β-Ga2O3 [C2/m], Mg on Ga's site next to Sn on Ga's site, charge +1, spin 1/2, on the Ga site with 6 O at a mean 2.00 Å and the Ga site with 6 O at a mean 2.00 Å, about C1 symmetry | PBEsol on HSE06 geometries | integrated spin density summed over all Ga sites -0.01 electrons | integrated spin density summed over all Mg sites 0.00 electrons | integrated spin density summed over all O sites 1.02 electrons | integrated spin density summed over all Sn sites 0.00 electrons